Relaxed structures from a DFT study of these cases:
- Co(CO)3(NO) adsorbed on a full inhibitor layer of butanethiol (bound by BuSH → C4H9S* + ½ H2; 5.6 per nm²) on bare TiN(100)
- the reaction Co(CO)3(NO) → Co(CO)3* + NO* at a full inhibitor layer of butanethiol (bound by BuSH → C4H9S* + ½ H2; 5.6 per nm²) on bare TiN(100)
- the reaction Co(CO)3(NO) → O* + C3CoNO3* at a full inhibitor layer of butanethiol (bound by BuSH → C4H9S* + ½ H2; 5.6 per nm²) on bare TiN(100)
- the reaction [C4H9S]* + Co(CO)3(NO) → [C4H9S]Co(CO)2(NO)* + CO at a full inhibitor layer of butanethiol (bound by BuSH → C4H9S* + ½ H2; 5.6 per nm²) on bare TiN(100)
- Co(CO)3(NO) adsorbed on a full inhibitor layer of butanethiol (bound by BuSH → C4H9S* + ½ H2; 5.6 per nm²), less one molecule per cell, on bare TiN(100)
- the reaction [C4H9S]* + Co(CO)3(NO) → [C4H9S]Co(CO)2(NO)* + CO at a full inhibitor layer of butanethiol (bound by BuSH → C4H9S* + ½ H2; 5.6 per nm²), less one molecule per cell, on bare TiN(100)
- the reaction Co(CO)3(NO) → O* + C3CoNO3* at a full inhibitor layer of butanethiol (bound by BuSH → C4H9S* + ½ H2; 5.6 per nm²), less one molecule per cell, on bare TiN(100)

They can include metastable forms and reference structures, such as a clean host or a free molecule. Learned potentials proposed many of the starting structures, and made any amorphous part.

A slab (C36H81N80S9Ti80), relaxed in r2SCAN+rVV10 with the first 80 atoms held:
286
Lattice="13.3585 0 0 0 13.3585 0 0 0 27.5" pbc="T T F"
N 0 0 6
N 6.679 0 6
Ti 4.676 0.668 6
Ti 11.355 0.668 6
N 2.672 1.336 6
N 9.351 1.336 6
Ti 0.668 2.004 6
Ti 7.347 2.004 6
N 5.343 2.672 6
N 12.023 2.672 6
Ti 3.34 3.34 6
Ti 10.019 3.34 6
N 1.336 4.008 6
N 8.015 4.008 6
Ti 6.011 4.676 6
Ti 12.691 4.676 6
N 4.008 5.343 6
N 10.687 5.343 6
Ti 2.004 6.011 6
Ti 8.683 6.011 6
N 0 6.679 6
N 6.679 6.679 6
Ti 4.676 7.347 6
Ti 11.355 7.347 6
N 2.672 8.015 6
N 9.351 8.015 6
Ti 0.668 8.683 6
Ti 7.347 8.683 6
N 5.343 9.351 6
N 12.023 9.351 6
Ti 3.34 10.019 6
Ti 10.019 10.019 6
N 1.336 10.687 6
N 8.015 10.687 6
Ti 6.011 11.355 6
Ti 12.691 11.355 6
N 4.008 12.023 6
N 10.687 12.023 6
Ti 2.004 12.691 6
Ti 8.683 12.691 6
Ti 0 0 8.112
Ti 6.679 0 8.112
N 4.676 0.668 8.112
N 11.355 0.668 8.112
Ti 2.672 1.336 8.112
Ti 9.351 1.336 8.112
N 0.668 2.004 8.112
N 7.347 2.004 8.112
Ti 5.343 2.672 8.112
Ti 12.023 2.672 8.112
N 3.34 3.34 8.112
N 10.019 3.34 8.112
Ti 1.336 4.008 8.112
Ti 8.015 4.008 8.112
N 6.011 4.676 8.112
N 12.691 4.676 8.112
Ti 4.008 5.343 8.112
Ti 10.687 5.343 8.112
N 2.004 6.011 8.112
N 8.683 6.011 8.112
Ti 0 6.679 8.112
Ti 6.679 6.679 8.112
N 4.676 7.347 8.112
N 11.355 7.347 8.112
Ti 2.672 8.015 8.112
Ti 9.351 8.015 8.112
N 0.668 8.683 8.112
N 7.347 8.683 8.112
Ti 5.343 9.351 8.112
Ti 12.023 9.351 8.112
N 3.34 10.019 8.112
N 10.019 10.019 8.112
Ti 1.336 10.687 8.112
Ti 8.015 10.687 8.112
N 6.011 11.355 8.112
N 12.691 11.355 8.112
Ti 4.008 12.023 8.112
Ti 10.687 12.023 8.112
N 2.004 12.691 8.112
N 8.683 12.691 8.112
Ti 4.683 0.649 10.217
Ti 11.372 0.678 10.23
N 2.669 1.338 10.237
Ti 0.642 1.992 10.229
Ti 7.351 2.016 10.234
Ti 10.016 3.33 10.239
Ti 3.362 3.351 10.235
N 1.336 4.004 10.238
Ti 5.998 4.666 10.23
Ti 12.681 4.691 10.211
Ti 1.993 6.024 10.218
Ti 8.696 6.013 10.228
Ti 4.688 7.338 10.234
Ti 11.338 7.345 10.233
Ti 0.674 8.696 10.221
Ti 7.336 8.673 10.234
Ti 3.33 10.003 10.233
Ti 10.031 10.028 10.225
Ti 6.027 11.353 10.222
Ti 12.679 11.362 10.243
Ti 2.009 12.675 10.207
Ti 8.67 12.688 10.237
N 6.679 0.007 10.264
N 9.354 1.329 10.271
N 5.344 2.661 10.268
N 12.019 2.682 10.273
N 8.011 4.014 10.27
N 4 5.346 10.263
N 10.685 5.337 10.27
N 6.683 6.666 10.273
N 13.349 6.695 10.26
N 2.677 8.007 10.269
N 9.345 8.024 10.268
N 12.026 9.348 10.269
N 5.338 9.351 10.265
N 1.329 10.692 10.268
N 8.021 10.677 10.27
N 4.014 12.004 10.261
N 10.682 12.037 10.272
N 0.007 13.352 10.272
N 4.61 0.619 12.249
Ti 2.674 1.34 12.221
Ti 1.336 4.007 12.225
N 12.742 4.717 12.239
N 2.07 12.705 12.234
N 11.428 0.707 12.269
N 7.403 2.031 12.286
N 9.96 3.314 12.308
N 5.937 4.635 12.285
N 1.928 5.992 12.255
N 8.742 6.043 12.263
N 11.291 7.322 12.299
N 4.728 7.372 12.287
N 7.281 8.647 12.291
N 0.724 8.715 12.25
N 3.274 9.982 12.289
N 10.079 10.057 12.255
N 12.631 11.333 12.313
N 6.067 11.381 12.26
N 8.612 12.658 12.287
Ti 6.658 0.024 12.368
Ti 9.355 1.326 12.376
N 0.674 2.006 12.399
Ti 5.342 2.651 12.374
Ti 12.028 2.693 12.39
N 3.332 3.333 12.428
Ti 8.012 4.027 12.381
Ti 3.996 5.338 12.378
Ti 10.71 5.315 12.379
Ti 6.691 6.653 12.371
Ti 13.337 6.723 12.367
Ti 2.686 7.978 12.357
Ti 9.346 8.036 12.375
Ti 12.038 9.34 12.375
Ti 5.338 9.363 12.379
Ti 1.326 10.72 12.375
Ti 8.03 10.667 12.371
Ti 4.025 11.974 12.353
Ti 10.682 12.06 12.376
Ti 0.035 13.347 12.391
S 10.194 0.155 14.511
S 6.105 1.4 14.51
S 11.671 4.1 14.539
S 7.61 5.391 14.521
S 3.546 6.561 14.529
S 12.967 8.142 14.52
S 8.951 9.436 14.508
S 4.945 10.695 14.521
S 0.951 12.201 14.538
H 3.847 0.58 14.84
H 1.375 5.557 14.88
H 8.044 12.592 15.118
H 9.518 3.262 15.222
H 5.443 4.545 15.151
H 10.801 7.314 15.189
H 6.789 8.595 15.179
H 2.802 9.763 15.162
H 12.683 10.68 15.443
H 12.105 12.349 15.417
C 4.714 0.76 15.49
C 2.281 5.673 15.49
C 10.468 3.44 15.737
H 2.671 4.67 15.7
C 6.391 4.696 15.679
C 11.747 7.503 15.708
C 7.749 8.746 15.685
C 3.766 9.906 15.665
C 12.957 11.714 15.66
C 8.963 12.835 15.664
H 4.162 8.911 15.884
H 5.012 13.139 15.871
H 6.755 3.71 15.976
H 8.121 7.759 15.974
H 9.376 11.894 16.037
H 10.846 2.471 16.066
H 12.123 6.538 16.053
H 3.968 2.639 16.235
H 8.286 1.376 16.404
H 1.47 7.353 16.539
H 11.07 9.374 16.511
C 4.359 1.695 16.634
H 9.878 5.337 16.555
H 5.769 6.551 16.555
H 7.119 10.588 16.586
H 2.998 11.604 16.73
C 8.675 0.436 16.808
C 1.945 6.397 16.785
C 10.274 4.383 16.916
C 6.2 5.6 16.885
C 11.542 8.456 16.877
C 7.589 9.65 16.898
C 3.596 10.712 16.943
H 2.428 0.848 17.062
H 0.127 5.302 17.134
C 13.315 11.889 17.131
H 5.273 1.951 17.18
H 9.612 0.676 17.322
H 7.179 5.831 17.32
H 2.872 6.634 17.32
H 12.518 8.745 17.289
H 8.58 9.908 17.289
H 4.577 11.065 17.284
H 0.584 12.778 17.261
H 6.745 12.982 17.292
H 11.248 4.594 17.373
H 8.36 3.616 17.52
H 4.337 4.725 17.508
H 0.551 11.037 17.474
C 3.356 1.074 17.599
H 9.692 7.61 17.571
H 5.78 8.732 17.606
C 1.034 5.573 17.686
H 1.984 9.508 17.716
H 11.542 12.949 17.692
H 11.378 11.209 17.782
C 7.683 13.217 17.811
H 3.749 0.113 17.946
H 1.528 4.626 17.928
C 5.31 4.971 17.949
C 9.34 3.804 17.972
C 10.686 7.834 17.975
C 6.767 8.996 18.002
C 12.065 12.035 17.993
C 2.948 9.9 18.06
H 8.066 12.264 18.189
H 9.715 2.826 18.29
H 5.745 4.016 18.267
H 11.117 6.87 18.262
H 7.238 8.048 18.288
H 3.567 9.019 18.27
H 2.672 2.933 18.487
H 7.035 1.762 18.632
C 3.071 1.966 18.799
H 0.177 7.255 18.753
H 8.795 5.688 18.909
H 4.67 6.827 18.875
C 7.408 0.795 18.98
C 0.676 6.307 18.971
H 10.111 9.682 18.968
H 6.134 10.827 18.981
C 9.18 4.704 19.189
C 5.113 5.869 19.162
C 10.557 8.714 19.21
C 6.611 9.877 19.233
H 2.133 11.587 19.154
C 2.764 10.713 19.334
H 3.985 2.157 19.367
H 2.346 1.509 19.476
C 12.377 12.077 19.481
H 8.319 0.985 19.553
H 0.009 5.716 19.602
H 1.574 6.535 19.552
H 6.665 0.375 19.662
H 10.139 4.861 19.69
H 6.068 6.084 19.65
H 11.537 8.909 19.655
H 7.583 10.105 19.677
H 3.727 11.072 19.707
H 13.047 12.908 19.717
H 12.87 11.156 19.803
H 8.49 4.27 19.916
H 4.456 5.404 19.901
H 9.933 8.241 19.972
H 6.001 9.389 19.997
H 2.299 10.123 20.126
H 11.472 12.197 20.08

A slab (C39CoH81N81O4S9Ti80), relaxed in r2SCAN+rVV10 with the first 80 atoms held:
295
Lattice="13.3585 0 0 0 13.3585 0 0 0 30" pbc="T T F"
N 0 0 6
N 6.679 0 6
Ti 4.676 0.668 6
Ti 11.355 0.668 6
N 2.672 1.336 6
N 9.351 1.336 6
Ti 0.668 2.004 6
Ti 7.347 2.004 6
N 5.343 2.672 6
N 12.023 2.672 6
Ti 3.34 3.34 6
Ti 10.019 3.34 6
N 1.336 4.008 6
N 8.015 4.008 6
Ti 6.011 4.676 6
Ti 12.691 4.676 6
N 4.008 5.343 6
N 10.687 5.343 6
Ti 2.004 6.011 6
Ti 8.683 6.011 6
N 0 6.679 6
N 6.679 6.679 6
Ti 4.676 7.347 6
Ti 11.355 7.347 6
N 2.672 8.015 6
N 9.351 8.015 6
Ti 0.668 8.683 6
Ti 7.347 8.683 6
N 5.343 9.351 6
N 12.023 9.351 6
Ti 3.34 10.019 6
Ti 10.019 10.019 6
N 1.336 10.687 6
N 8.015 10.687 6
Ti 6.011 11.355 6
Ti 12.691 11.355 6
N 4.008 12.023 6
N 10.687 12.023 6
Ti 2.004 12.691 6
Ti 8.683 12.691 6
Ti 0 0 8.112
Ti 6.679 0 8.112
N 4.676 0.668 8.112
N 11.355 0.668 8.112
Ti 2.672 1.336 8.112
Ti 9.351 1.336 8.112
N 0.668 2.004 8.112
N 7.347 2.004 8.112
Ti 5.343 2.672 8.112
Ti 12.023 2.672 8.112
N 3.34 3.34 8.112
N 10.019 3.34 8.112
Ti 1.336 4.008 8.112
Ti 8.015 4.008 8.112
N 6.011 4.676 8.112
N 12.691 4.676 8.112
Ti 4.008 5.343 8.112
Ti 10.687 5.343 8.112
N 2.004 6.011 8.112
N 8.683 6.011 8.112
Ti 0 6.679 8.112
Ti 6.679 6.679 8.112
N 4.676 7.347 8.112
N 11.355 7.347 8.112
Ti 2.672 8.015 8.112
Ti 9.351 8.015 8.112
N 0.668 8.683 8.112
N 7.347 8.683 8.112
Ti 5.343 9.351 8.112
Ti 12.023 9.351 8.112
N 3.34 10.019 8.112
N 10.019 10.019 8.112
Ti 1.336 10.687 8.112
Ti 8.015 10.687 8.112
N 6.011 11.355 8.112
N 12.691 11.355 8.112
Ti 4.008 12.023 8.112
Ti 10.687 12.023 8.112
N 2.004 12.691 8.112
N 8.683 12.691 8.112
Ti 4.647 0.669 10.236
Ti 11.382 0.68 10.227
N 2.67 1.341 10.231
Ti 7.351 2.004 10.212
Ti 3.313 3.325 10.243
Ti 10.003 3.333 10.236
Ti 5.982 4.666 10.243
Ti 12.718 4.67 10.235
Ti 1.988 5.991 10.243
Ti 8.688 6.017 10.216
Ti 11.341 7.339 10.231
Ti 4.679 7.355 10.218
Ti 0.682 8.687 10.221
Ti 7.332 8.674 10.233
Ti 3.324 10.012 10.232
Ti 10.033 10.024 10.218
Ti 12.687 11.348 10.239
Ti 6.028 11.362 10.213
Ti 2.018 12.717 10.232
Ti 8.674 12.684 10.23
N 6.671 0.006 10.263
N 9.357 1.325 10.264
Ti 0.694 2.009 10.253
N 5.334 2.665 10.278
N 12.026 2.68 10.278
N 1.338 4.002 10.257
N 8 4.016 10.26
N 3.993 5.342 10.283
N 10.691 5.332 10.267
N 6.677 6.666 10.265
N 13.351 6.687 10.269
N 2.672 8.004 10.271
N 9.344 8.023 10.262
N 12.028 9.341 10.268
N 5.337 9.36 10.265
N 1.333 10.699 10.274
N 8.022 10.676 10.265
N 4.013 12.01 10.266
N 10.687 12.034 10.263
N 0.012 13.355 10.279
N 11.428 0.709 12.244
N 7.394 2.034 12.23
N 12.731 4.714 12.249
N 8.736 6.042 12.247
N 4.736 7.379 12.231
N 10.082 10.051 12.246
N 6.079 11.385 12.231
N 2.071 12.697 12.246
N 4.646 0.625 12.269
N 0.642 1.984 12.335
N 9.923 3.294 12.264
N 3.358 3.358 12.345
N 5.926 4.639 12.295
N 1.943 6.001 12.289
N 11.281 7.312 12.289
N 0.728 8.715 12.255
N 7.275 8.65 12.291
N 3.276 9.988 12.301
N 12.621 11.319 12.291
N 8.613 12.654 12.283
Ti 6.682 0.018 12.396
Ti 9.349 1.315 12.364
Ti 5.357 2.645 12.367
Ti 12.007 2.694 12.392
Ti 7.995 4.028 12.365
Ti 10.677 5.328 12.376
Ti 3.989 5.372 12.387
Ti 6.685 6.659 12.37
Ti 13.345 6.706 12.38
Ti 2.69 8.009 12.389
Ti 9.339 8.035 12.372
Ti 12.034 9.328 12.371
Ti 5.339 9.374 12.38
Ti 1.322 10.701 12.394
Ti 8.033 10.664 12.367
Ti 4.027 11.993 12.362
Ti 10.689 12.046 12.368
Ti 0.033 13.336 12.397
Ti 1.337 4.019 12.619
Ti 2.711 1.319 12.714
O 2.731 1.361 14.404
S 10.301 0.097 14.45
S 6.45 1.399 14.522
N 1.244 3.952 14.496
S 11.441 4.086 14.453
S 7.577 5.451 14.484
S 3.681 6.933 14.514
S 12.949 8.087 14.516
S 8.959 9.421 14.489
S 5.012 10.84 14.491
S 0.877 12.092 14.525
H 9.256 3.247 15.111
H 10.797 7.189 15.144
H 5.396 4.654 15.165
H 6.786 8.62 15.183
H 12.395 10.684 15.244
H 8.223 12.534 15.283
H 1.541 6.302 15.383
H 2.899 10.07 15.377
H 4.479 0.498 15.587
C 10.22 3.403 15.611
C 12.884 11.581 15.634
H 12.162 12.397 15.614
Co 1.679 2.347 15.666
C 0.805 3.992 15.714
C 6.362 4.792 15.665
C 11.741 7.367 15.672
C 7.756 8.751 15.676
C 9.221 12.703 15.701
C 2.534 6.395 15.819
C 3.901 10.221 15.79
C 5.508 0.673 15.903
H 10.606 2.425 15.901
H 9.655 11.723 15.921
H 6.723 3.803 15.953
H 12.148 6.398 15.97
H 8.114 7.759 15.956
H 2.866 5.399 16.125
H 4.29 9.24 16.071
H 5.973 13.062 16.1
C 0.263 1.511 16.23
O 0.209 4.633 16.535
H 9.652 5.265 16.518
H 5.763 6.644 16.572
H 11.061 9.199 16.557
H 7.173 10.6 16.598
H 8.602 1.112 16.749
H 2.043 8.279 16.712
H 3.3 12.059 16.733
O 12.695 1.167 16.825
C 10.088 4.31 16.826
C 6.23 5.702 16.878
C 11.527 8.263 16.882
C 7.642 9.656 16.894
C 9.177 0.205 16.954
H 4.994 2.471 16.955
C 2.492 7.329 17.018
C 3.873 11.16 16.991
C 5.572 1.561 17.138
H 0.483 10.384 17.147
C 0.019 11.372 17.061
H 10.194 0.529 17.2
H 11.089 4.521 17.213
H 7.233 5.953 17.241
H 8.648 9.903 17.249
H 4.892 11.493 17.211
H 6.608 1.879 17.31
C 2.318 2.552 17.269
H 12.499 8.522 17.318
H 0.801 12.106 17.289
H 3.511 7.553 17.35
H 8.246 3.447 17.539
H 9.682 7.358 17.519
H 4.441 4.782 17.656
H 5.86 8.734 17.668
H 0.683 6.509 17.838
C 9.245 3.679 17.928
C 10.665 7.59 17.945
H 11.468 10.788 17.867
H 7.561 12.531 17.927
C 5.44 5.06 18.012
C 6.858 9.009 18.029
H 2.31 10.084 17.993
H 11.796 12.505 17.955
C 12.251 11.519 18.081
C 8.593 12.82 18.148
H 4.021 0.553 18.232
H 9.692 2.721 18.209
H 11.115 6.627 18.205
C 1.698 6.728 18.176
C 3.291 10.494 18.233
H 5.93 4.125 18.298
H 7.345 8.068 18.308
H 9.145 11.884 18.288
C 5.058 0.859 18.39
O 2.462 2.788 18.388
H 2.132 5.758 18.443
H 3.915 9.636 18.502
H 5.626 13.291 18.532
H 8.676 5.525 18.926
H 4.827 6.898 19
H 10.02 9.384 18.995
H 6.228 10.837 19.017
C 9.122 4.557 19.166
C 5.316 5.952 19.241
C 10.495 8.422 19.208
H 1.145 8.571 19.182
H 2.541 12.291 19.191
H 8.13 1.231 19.311
C 6.734 9.898 19.257
C 8.646 0.276 19.431
C 1.646 7.626 19.405
C 3.164 11.425 19.429
C 12.732 11.362 19.516
H 4.549 2.606 19.574
H 10.102 4.748 19.609
H 9.68 0.494 19.71
C 5.16 1.708 19.651
H 6.3 6.185 19.657
H 11.461 8.629 19.673
H 7.717 10.148 19.663
H 13.229 10.4 19.667
H 6.191 2.017 19.837
H 2.646 7.866 19.774
H 4.138 11.8 19.752
H 0.089 12.146 19.774
H 8.498 4.084 19.928
H 9.875 7.902 19.942
H 4.73 5.464 20.022
H 6.161 9.406 20.046
H 1.098 7.144 20.216
H 11.902 11.421 20.223
H 2.706 10.91 20.276
H 8.177 13.104 20.262
H 4.819 1.149 20.525

A slab (C39CoH81N81O4S9Ti80, net moment 1 μB), relaxed in r2SCAN+rVV10 with the first 80 atoms held:
295
Lattice="13.3585 0 0 0 13.3585 0 0 0 30" pbc="T T F"
N 0 0 6
N 6.679 0 6
Ti 4.676 0.668 6
Ti 11.355 0.668 6
N 2.672 1.336 6
N 9.351 1.336 6
Ti 0.668 2.004 6
Ti 7.347 2.004 6
N 5.343 2.672 6
N 12.023 2.672 6
Ti 3.34 3.34 6
Ti 10.019 3.34 6
N 1.336 4.008 6
N 8.015 4.008 6
Ti 6.011 4.676 6
Ti 12.691 4.676 6
N 4.008 5.343 6
N 10.687 5.343 6
Ti 2.004 6.011 6
Ti 8.683 6.011 6
N 0 6.679 6
N 6.679 6.679 6
Ti 4.676 7.347 6
Ti 11.355 7.347 6
N 2.672 8.015 6
N 9.351 8.015 6
Ti 0.668 8.683 6
Ti 7.347 8.683 6
N 5.343 9.351 6
N 12.023 9.351 6
Ti 3.34 10.019 6
Ti 10.019 10.019 6
N 1.336 10.687 6
N 8.015 10.687 6
Ti 6.011 11.355 6
Ti 12.691 11.355 6
N 4.008 12.023 6
N 10.687 12.023 6
Ti 2.004 12.691 6
Ti 8.683 12.691 6
Ti 0 0 8.112
Ti 6.679 0 8.112
N 4.676 0.668 8.112
N 11.355 0.668 8.112
Ti 2.672 1.336 8.112
Ti 9.351 1.336 8.112
N 0.668 2.004 8.112
N 7.347 2.004 8.112
Ti 5.343 2.672 8.112
Ti 12.023 2.672 8.112
N 3.34 3.34 8.112
N 10.019 3.34 8.112
Ti 1.336 4.008 8.112
Ti 8.015 4.008 8.112
N 6.011 4.676 8.112
N 12.691 4.676 8.112
Ti 4.008 5.343 8.112
Ti 10.687 5.343 8.112
N 2.004 6.011 8.112
N 8.683 6.011 8.112
Ti 0 6.679 8.112
Ti 6.679 6.679 8.112
N 4.676 7.347 8.112
N 11.355 7.347 8.112
Ti 2.672 8.015 8.112
Ti 9.351 8.015 8.112
N 0.668 8.683 8.112
N 7.347 8.683 8.112
Ti 5.343 9.351 8.112
Ti 12.023 9.351 8.112
N 3.34 10.019 8.112
N 10.019 10.019 8.112
Ti 1.336 10.687 8.112
Ti 8.015 10.687 8.112
N 6.011 11.355 8.112
N 12.691 11.355 8.112
Ti 4.008 12.023 8.112
Ti 10.687 12.023 8.112
N 2.004 12.691 8.112
N 8.683 12.691 8.112
Ti 4.647 0.669 10.235
Ti 11.382 0.679 10.226
N 2.67 1.341 10.231
Ti 7.351 2.004 10.212
Ti 3.312 3.325 10.243
Ti 10.003 3.333 10.235
Ti 5.982 4.666 10.243
Ti 12.718 4.67 10.234
Ti 1.988 5.991 10.242
Ti 8.689 6.017 10.216
Ti 11.341 7.339 10.232
Ti 4.679 7.355 10.218
Ti 0.682 8.687 10.222
Ti 7.332 8.674 10.234
Ti 3.323 10.012 10.232
Ti 10.033 10.024 10.219
Ti 12.686 11.347 10.239
Ti 6.027 11.362 10.214
Ti 2.019 12.716 10.231
Ti 8.674 12.684 10.23
N 6.671 0.006 10.263
N 9.356 1.325 10.264
Ti 0.694 2.008 10.251
N 5.334 2.665 10.278
N 12.026 2.68 10.276
N 1.338 4.002 10.26
N 8 4.016 10.26
N 3.994 5.342 10.282
N 10.691 5.332 10.267
N 6.677 6.666 10.265
N 13.351 6.687 10.269
N 2.672 8.004 10.271
N 9.344 8.023 10.262
N 12.029 9.341 10.268
N 5.337 9.36 10.266
N 1.333 10.699 10.274
N 8.022 10.675 10.265
N 4.013 12.01 10.266
N 10.687 12.034 10.263
N 0.012 13.355 10.277
N 11.428 0.709 12.245
N 7.393 2.034 12.231
N 8.737 6.042 12.247
N 4.736 7.379 12.232
N 10.082 10.051 12.246
N 6.079 11.385 12.232
N 2.07 12.698 12.246
N 4.645 0.626 12.268
N 0.644 1.986 12.339
N 9.923 3.294 12.264
N 3.354 3.358 12.348
N 5.926 4.638 12.295
N 12.734 4.71 12.25
N 1.944 5.997 12.287
N 11.282 7.312 12.29
N 0.729 8.714 12.257
N 7.276 8.65 12.291
N 3.277 9.989 12.302
N 12.621 11.319 12.292
N 8.613 12.654 12.283
Ti 6.682 0.018 12.395
Ti 9.349 1.314 12.363
Ti 5.357 2.645 12.364
Ti 12.004 2.694 12.384
Ti 7.996 4.028 12.364
Ti 10.677 5.327 12.375
Ti 3.988 5.374 12.383
Ti 6.686 6.659 12.37
Ti 13.345 6.705 12.379
Ti 2.691 8.011 12.389
Ti 9.34 8.035 12.371
Ti 12.034 9.328 12.371
Ti 5.34 9.374 12.38
Ti 1.322 10.702 12.394
Ti 8.033 10.664 12.367
Ti 4.028 11.993 12.361
Ti 10.689 12.046 12.368
Ti 0.033 13.332 12.388
Ti 1.338 4.017 12.618
Ti 2.709 1.32 12.717
O 2.745 1.36 14.408
S 10.3 0.096 14.452
S 6.452 1.399 14.523
N 1.261 3.983 14.51
S 11.442 4.081 14.455
S 7.578 5.453 14.484
S 3.679 6.941 14.517
S 12.948 8.085 14.517
S 8.959 9.421 14.49
S 5.013 10.845 14.492
S 0.874 12.095 14.528
H 9.253 3.25 15.11
H 10.795 7.188 15.144
H 5.394 4.663 15.166
H 6.785 8.621 15.183
H 12.393 10.685 15.244
H 8.222 12.532 15.281
H 1.54 6.325 15.399
H 2.899 10.078 15.381
H 4.484 0.495 15.591
C 10.217 3.4 15.611
C 12.881 11.581 15.637
H 12.158 12.395 15.617
Co 1.701 2.347 15.673
C 0.808 4.022 15.708
C 6.361 4.797 15.666
C 11.739 7.365 15.673
C 7.755 8.752 15.676
C 9.219 12.701 15.701
C 2.535 6.413 15.83
C 3.901 10.229 15.793
C 5.513 0.675 15.907
H 10.597 2.42 15.9
H 9.652 11.722 15.921
H 6.719 3.806 15.952
H 12.144 6.395 15.971
H 8.113 7.759 15.956
H 2.865 5.418 16.137
H 4.291 9.249 16.075
H 5.981 13.066 16.107
C 0.269 1.512 16.29
H 9.655 5.264 16.52
O 0.212 4.635 16.551
H 5.772 6.651 16.573
H 11.059 9.196 16.558
H 7.172 10.601 16.599
H 2.051 8.299 16.724
H 3.301 12.069 16.733
H 8.596 1.109 16.75
C 10.087 4.306 16.828
O 12.685 1.172 16.855
C 6.235 5.707 16.879
C 11.525 8.26 16.883
C 7.641 9.656 16.894
C 9.172 0.202 16.955
H 4.998 2.478 16.951
C 2.499 7.348 17.028
C 3.873 11.171 16.992
C 5.574 1.567 17.139
H 0.479 10.381 17.147
C 0.015 11.369 17.063
H 10.188 0.527 17.202
H 11.089 4.514 17.216
H 7.24 5.953 17.242
H 8.647 9.903 17.249
H 4.893 11.504 17.212
H 6.609 1.885 17.312
C 2.331 2.596 17.3
H 12.497 8.519 17.319
H 0.798 12.102 17.293
H 3.519 7.57 17.359
H 8.241 3.452 17.538
H 9.68 7.357 17.52
H 4.442 4.797 17.656
H 5.859 8.735 17.668
H 0.691 6.526 17.848
C 9.24 3.677 17.928
C 10.663 7.587 17.946
H 11.466 10.779 17.871
H 7.557 12.526 17.928
C 5.442 5.068 18.013
C 6.856 9.009 18.029
H 2.31 10.097 17.996
H 11.787 12.497 17.955
C 12.247 11.514 18.082
C 8.589 12.815 18.148
H 4.016 0.571 18.236
H 9.682 2.716 18.207
H 11.112 6.624 18.205
C 1.705 6.747 18.187
C 3.291 10.507 18.235
H 5.926 4.129 18.297
H 7.343 8.068 18.307
H 9.142 11.88 18.288
C 5.056 0.87 18.392
O 2.489 2.874 18.404
H 2.141 5.777 18.455
H 3.915 9.649 18.507
H 5.617 13.299 18.534
H 8.683 5.525 18.929
H 4.837 6.906 19.006
H 10.02 9.381 18.998
H 6.227 10.836 19.019
C 9.121 4.553 19.168
C 5.323 5.957 19.244
C 10.494 8.418 19.209
H 1.15 8.588 19.193
H 2.541 12.305 19.191
H 8.127 1.225 19.313
C 6.733 9.898 19.258
C 8.642 0.271 19.432
C 1.653 7.643 19.416
C 3.164 11.439 19.431
C 12.727 11.363 19.518
H 4.561 2.619 19.581
H 10.103 4.737 19.612
H 9.677 0.488 19.711
C 5.167 1.718 19.653
H 6.307 6.184 19.66
H 11.461 8.624 19.674
H 7.717 10.147 19.663
H 13.227 10.403 19.672
H 6.2 2.023 19.834
H 2.652 7.885 19.786
H 4.138 11.815 19.753
H 0.083 12.149 19.774
H 8.493 4.082 19.928
H 9.874 7.899 19.943
H 4.734 5.469 20.023
H 6.161 9.405 20.047
H 1.104 7.161 20.227
H 11.896 11.421 20.225
H 2.706 10.925 20.278
H 8.173 13.098 20.263
H 4.829 1.16 20.529
